DFT results

HSE06-D3(BJ)//r2SCAN+rVV10 predicts that the etch step *Si + *NH2 + HBr(g) → *Si-Br + NH3(g) (HBr turning NH2 into NH3; once the site has reacted with 2 HBr) on β-Si3N4(0001) surface without terminating groups (1.50 nm² cell) (remark: not checked against measurements; a ligand bridges two atoms, which the equation doesn't show; the surface is metastable, as it has a lower form) has an energy of the separated products relative to the separated reactants of -0.26 eV. rev-vdW-DF2 predicts that the surface reaction HCOOH_ads → COOH_ads + H_ads on Ir(211) with 12.8 × 10¹⁴ cm⁻² of preadsorbed F (1.09 nm² cell) (remark: not checked against measurements) has a reaction energy relative to isolated adsorbed species, without coadsorbate interactions of -0.03 eV. rev-vdW-DF2 predicts that the reaction Al(CH3)2Cl* + CuI* → Al(CH3)2ClI* + Cu* on Al/Cu-terminated η2-CuAl(001) (axes b < c < a) (remark: this method puts whole depositions too far uphill) has a reaction energy relative to isolated adsorbed species, without coadsorbate interactions of 0.66 eV. optB88-vdW//rev-vdW-DF2 predicts that the reaction CH2CH* → C2H2* + H* on Rh(100) (remark: not checked against measurements) has a reaction energy relative to isolated adsorbed species, without coadsorbate interactions of -0.59 eV. optB88-vdW//rev-vdW-DF2 predicts that the reaction Al(dmap)* → Al* + dmap* on Al-terminated NiAl(100) (dmap: 1-dimethylamino-2-propoxide) (remark: this method puts whole depositions too far uphill) has a reaction energy relative to isolated adsorbed species, without coadsorbate interactions of -0.35 eV. RPBE//rev-vdW-DF2 gives the reaction Zr(N(CH3)2)2(Cp)* → Zr(N(CH3)2)2* + (Cp)* on Al-terminated D023-ZrAl3(110) (remark: this method puts whole depositions too far uphill) a reaction energy relative to isolated adsorbed species, without coadsorbate interactions of 0.53 eV. rev-vdW-DF2 predicts that the surface reaction CHC(C)NH2_ads → CHC(C)NH_ads + H_ads on CoSi2(110), Co/Si termination (remark: not checked against measurements) has a reaction energy relative to isolated adsorbed species, without coadsorbate interactions of -0.39 eV. RPBE//rev-vdW-DF2 predicts that the reaction AlH(CH3)2* → AlH(CH3)* + CH3* on Al-terminated RuAl(100) precovered with 3.1 (Cp) per nm² (1.61 nm² cell) (remark: this method puts whole depositions too far uphill; an adsorbed state may be short-lived) has a reaction energy relative to isolated adsorbed species, without coadsorbate interactions of 0.36 eV. rev-vdW-DF2 gives N2H4* → NH2NH* + H* on Mo(110) already carrying 1.1 × 10¹⁴ C6H6/cm² (1.75 nm² cell) (remark: not checked against measurements) a reaction energy relative to isolated adsorbed species, without coadsorbate interactions of -1.40 eV. optB88-vdW//rev-vdW-DF2 predicts that CH3OH* → CH2OH* + H*, Ru(10-15), 2.4 Me-amd nm⁻² precoverage (1.69 nm² cell, Me-amd: N,N'-dimethylacetamidinate) (remark: not checked against measurements) has a reaction energy relative to isolated adsorbed species, without coadsorbate interactions of -0.10 eV. optB88-vdW//rev-vdW-DF2 gives Ta(CH3O)5(NH)* → Ta(CH3OH)(CH3O)4N* on the N-terminated ε-TaN(10-11) surface (remark: this method puts whole depositions too far uphill) a reaction energy relative to isolated adsorbed species, without coadsorbate interactions of 0.68 eV. optB88-vdW//rev-vdW-DF2 predicts that the dissociation of adsorbed SiBr3CH3 to adsorbed SiBr3 and CH3 on Si-terminated HfSi(210) (lattice constants b < c < a) (remark: not checked against measurements) has a reaction energy relative to isolated adsorbed species, without coadsorbate interactions of -0.81 eV. RPBE//rev-vdW-DF2 gives the surface reaction CHCHCHCH_ads → CHCHCCH_ads + H_ads on HfN(100), Hf/N termination (remark: not checked against measurements) a reaction energy relative to isolated adsorbed species, without coadsorbate interactions of 0.38 eV. r2SCAN on r2SCAN+rVV10 geometries predicts that the reaction Si-Si + CH3OH → Si-OCH3 + H-Si of one molecule with one Si-Si bond in hydrogenated amorphous silicon (a-Si:H) containing 10% hydrogen (H12Si108 supercell) (at one 2.45 Å bond picked for a low transition state, with the attacked Si bonded to 1 H and 3 Si, and the leaving Si to 4 Si at angles of 109°, 119° and 122° to the bond) (remark: the same calculation in r2SCAN+rVV10 missed its lab check on reaction energies; a learned potential made the glass; some cells of the glass have a lower form; includes a settling of the glass itself) has a ΔrE relative to the infinitely separated molecule and glass, negative if exoergic of -1.68 eV. r2SCAN+rVV10//rev-vdW-DF2 gives the reaction Mo(N(CH3)2)2* → Mo(CH3NCH2)(N(CH3)2)* + H* on Mo/Si-terminated tetragonal MoSi2(110) (remark: this method puts whole depositions too far uphill) a reaction energy relative to isolated adsorbed species, without coadsorbate interactions of 0.03 eV. RPBE//rev-vdW-DF2 predicts that the reaction H2* → 2 H* on Al-terminated θ-CuAl2(001) precovered with 7.5 I per nm² (1.46 nm² cell) (remark: not checked against measurements; the surface itself rearranges; may include a further rebuilding of the surface) has a reaction energy relative to isolated adsorbed species, without coadsorbate interactions of 0.40 eV. PBE0-D3(BJ) on r2SCAN+rVV10 geometries predicts that the reaction Ca-O + HF → Ca-F + H-O of one molecule with one Ca-O bond in amorphous phase of CaMgSi2O6 (at one 2.45 Å bond picked for a low product, with the attacked Ca bonded to 5 O, and the leaving O to 1 Si, 1 Mg and 1 Ca at angles of 98° and 137° to the bond) (remark: the same calculation in r2SCAN+rVV10 missed its lab check on reaction energies; a learned potential made the glass; other bonds change too; the search is unsure in glasses with a metal; the molecule falls apart with no barrier) has a ΔrE relative to the infinitely separated molecule and glass, negative if exoergic of -1.65 eV. rev-vdW-DF2 predicts that SiHBr3* → SiBr3* + H* on the Si-terminated Mo5Si3(110) surface (remark: not checked against measurements) has a reaction energy relative to isolated adsorbed species, without coadsorbate interactions of -1.39 eV. optB88-vdW//rev-vdW-DF2 predicts that the step in which surface-bound cyclopentadienyl reacts with one O adatom to leave the CCHCHCHCH ring and OH bound to Cu(111) (remark: not checked against measurements) has a reaction energy relative to isolated adsorbed species, without coadsorbate interactions of 0.62 eV. r2SCAN+rVV10 gives the reaction In(CH3)3(g) + NH2* → NH(In(CH3)2)* + CH4(g) (exchange with a surface group; the two bonds swap partners) at a surface In atom on otherwise clean InN(10-10) (a neighbouring N bears H, 1.61 nm² cell) (remark: not checked against measurements; other bonds change too; the surface rearranged as it relaxed) an overall reaction energy, from separated reactants to separated products of -1.86 eV, an E(adsorbed products) − E(separated reactants), before desorption of -2.13 eV and an E_des (product) of 0.27 eV. RPBE//r2SCAN+rVV10 gives the etch step (*Si)SiI3 → *SiI + SiI2(g) (SiI2 leaving; once the site has reacted with 2 HI) on Si(100)-(2×1):H with one H per dimer atom (1.18 nm² cell) (remark: not checked against measurements; may include the relief of strain in an etched pit) a reaction energy to the adsorbed products, before desorption of 0.39 eV. RPBE//r2SCAN+rVV10 gives the etch step (*Ge)3GeH + Br(g) → (*Ge)3Ge• + HBr(g) (Br• taking H) on Ge(111):H (1 H per top Ge) (1.25 nm² cell) (remark: not checked against measurements; without the halogen atom's spin-orbit coupling) an energy of the separated products relative to the separated reactants of -0.91 eV and a reaction energy ΔEr (free reactants to adsorbed products, desorption excluded) of -0.94 eV. r2SCAN+rVV10//rev-vdW-DF2 predicts that Al(acac)Cl2* → AlCl2* + acac* (acac = acetylacetonate) over the Al termination of Ni2Al3(10-11) (acac: acetylacetonate) (remark: this method puts whole depositions too far uphill) has a reaction energy relative to isolated adsorbed species, without coadsorbate interactions of 0.66 eV. ωB97M-V//r2SCAN+rVV10 gives the reaction H2S(g) → SH* + H* (dissociative adsorption) at two atoms of one trimer (bare As and bare As) on clean (2×2)-reconstructed GaAs(111)B surface (1.66 nm² cell) (remark: not checked against measurements; other bonds change too) a reaction energy from separated reactants to product of 1.38 eV.